DFT results

Calculations on O-site C complexed with added H near the boundary between amorphous Al2O3 and the (001) face of bixbyite In2O3 (in bixbyite In2O3, 2.5 Å from interface 1) with HSE06 hybrid DFT (remark: one site in one model; a metastable level; includes a wider rearrangement of the stack; this method missed its lab check) yield a transition level above valence band of bixbyite In2O3 (+2/+1) of 2.20 eV.